rVV10 gives Br6Ca2Hg (C2/m) an effective mass of electrons of 0.34 m0.
BLYP gives GaHf5Mn4(110) surface (P4/mmm) (6.7-Å-thick slab) a density of states within about 0.2 eV of the Fermi energy of 1.196 states/eV per atom, an electron spin polarization in an energy window around E_F of -50.63 % and a maximum local spin moment of 2.646 μB.
PBEsol+DMFT predicts that Co2Ir(001) surface (C2/m) (11.6-Å-thick slab) has a max. long-lived d moment (PM state) of 0.911 μB, a maximum short-time (τ = 0) d-shell moment of 1.683 μB and a quasiparticle mass renormalisation of 2.089.
DFT-HSE06 gives S substituting for N (S_N) (next to 3 Nb and 3 Ti) in N4Nb2TiZr (P3m1) (1 out of 16) a density of states within about 0.4 eV of the Fermi energy of 0.208 states/eV per atom.
DFT-HSE06 predicts that a (101) film of Sc2O (about 12 Å thick, with Lu for the outermost Sc) has an electron work function of 3.18 eV.
DFT-PBEsol gives La4Co2ZnCd2 (Pm) an E_f of -0.23 eV/atom.
DFT-PBEsol gives Cu substituting for Ga (4-fold site) in Ca2ZnGa3Al4 (P-4m2) (1 in 12) an energy of substitution of -0.09 eV.
DFT-r2SCAN gives a neutral native Ag interstitial (Ag_i) in Ag8Pd (I4/mmm) (27-atom supercell) (remark: doubtful) a density of states within about 0.4 eV of the Fermi energy of 0.213 states/eV per atom.
DFT-HSE06 predicts that Ti substituting for Al (Ti_Al) (site 1 of 2) in Al2InN4Y (P3m1) (+3% biaxial strain in the (0001) plane (indexed on the ordered cell), 1 in 8) (remark: doubtful) has a net spin magnetic moment per cell of 0.500 μB and a maximum local spin moment of 0.392 μB.
r2SCAN+rVV10 gives vanadium substituting for Be (next to 4 Te) in Be2Hg2STe3 (Pmm2) (1 out of 8) a computed E_LUMO − E_HOMO of 0.000 eV.
WC predicts that Cu5Pd4(100) surface (I4/mmm) (8.0-Å-thick slab) has a density of states within about 0.2 eV of the Fermi energy of 0.639 states/eV per atom.
EV93 gives a (100) surface slab of Au4BiPd4 (~9 Å thick, indexed on the ordered crystal's axes, outermost Au replaced by Cd) an electron work function of 3.78 eV.
Experiment gives MnNi3 (Pm-3m) an ordered moment of 3.18 μB (Cu3Au type, ordered, for Mn, 298 K, neutron diffraction). DFT (LDA) gives L12 MnNi3 (Pm-3m) a density of states within about 0.4 eV of the Fermi energy of 1.278 states/eV per atom, an electron spin polarization in an energy window around E_F of 23.22 % and a maximum local spin moment of 2.895 μB.
DFT-PBEsol gives Cd substituting for Mn (Cd_Mn) in AlFe2Mn (I4/mmm) (1 out of 8) (remark: doubtful: the moment doesn't fit the electron count, so bands are partly filled on this k-mesh) a net spin magnetic moment per cell of 1.853 μB and a maximum local spin moment of 2.219 μB.
DFT-r2SCAN gives Ba5Bi2O2(110) surface (C2/m) (10.3-Å-thick slab) a computed E_g (direct) of 0.840 eV.
DFT-r2SCAN predicts that the (110) surface of Mn2CoAl (P4mm) (6.0 Å film) has a density of states within about 0.2 eV of the Fermi energy of 0.477 states/eV per atom, an electron spin polarization in an energy window around E_F of -7.28 % and a maximum local spin moment of 4.012 μB.
DFT-r2SCAN gives the (10-10) surface of YSc2S3 (P-3m1) (9.6 Å film) a nearest-neighbor distance averaged over all atoms of 2.563 Å, a vertical distance between the film's topmost and bottommost nuclei of 8.646 Å and a smallest interatomic separation of 2.457 Å.
DFT-HSE06 predicts that KNa2P(010) surface (Pmmn) (6.4-Å-thick slab) has a nearest-neighbor distance averaged over all atoms of 2.956 Å, a vertical distance between the film's topmost and bottommost nuclei of 5.699 Å and a smallest interatomic separation of 2.828 Å.
DFT-r2SCAN predicts that Ta3W2N5 (Amm2) has a unit-cell edge length a of 2.877 Å, a b-axis lattice constant of 2.909 Å and a cell length c of 25.15 Å.
DFT-PBEsol gives MoRhZr6(100) surface (I4/mmm) (11.6-Å-thick slab) a γ_surf of 1.75 J/m².
DFT-PBEsol predicts that the (110) surface of LiCu2Si (Fm-3m) (4.0 Å film) has a γ_surf of 0.98 J/m².
DFT-PBEsol predicts that SrRuSb2 (P4/nmm) (remark: doubtful) has a density of states within about 0.2 eV of the Fermi energy of 0.416 states/eV per atom.
WC gives Al3GaRu2 (C2) (remark: doubtful: it includes the strain energy of another functional's geometry) an E_mix (ref. RuAl2 and RuGa2, both Fddd) of -7.735 meV per atom.
PET-OMat-S (machine-learned potential) gives YInSe3 (P3m1) (remark: doubtful: it includes the strain energy of another functional's geometry) an E_f of -1.19 eV/atom.
In the lab, HfB2 (P6/mmm) shows a work function of 3.83 eV. DFT (LDA) predicts that the (11-20) surface of AlB2-type HfB2 (P6/mmm) (6.3 Å film) has an electron work function of 4.31 eV.
PBEsol+DMFT predicts that CoNiTe4(010) surface (C2/m) (3.8-Å-thick slab) has a max. long-lived d moment (PM state) of 0.309 μB, a maximum short-time (τ = 0) d-shell moment of 1.433 μB and a quasiparticle mass renormalisation of 1.374.
PET-OMAD-S (machine-learned potential) predicts that Sc2ZnAl3 (R-3m) has a volume per atom of 17.3 Å³/atom.
DFT-HSE06 predicts that GdFe5 (P6/mmm) has a density of states within about 0.4 eV of the Fermi energy of 0.457 states/eV per atom, an electron spin polarization in an energy window around E_F of -53.32 % and a maximum local spin moment of 7.588 μB.
DFT-r2SCAN gives a neutral N interstitial (N_i) in AgSr4 (Pm-3m) (35-atom supercell) a maximum change in position of a host atom of 0.542 Å.
DFT-r2SCAN predicts that a neutral Rh vacancy defect (Vac_Rh) in AuMg2Rh (P4/mmm) (32-atom supercell, referenced to the pure elements) has an energy of formation of 1.49 eV.
HSE06+D3(BJ) gives a neutral native S interstitial (S_i) in ReS5SeTa2 (Cm) (36-atom supercell) a density of states within about 0.4 eV of the Fermi energy of 0.227 states/eV per atom.
vdW-DF-cx+U gives F substituting for O in MnPbTeO6 (P312) (16.7% F) (remark: not the ground state) a net spin magnetic moment per cell of 4 μB and a maximum local spin moment of 3.887 μB.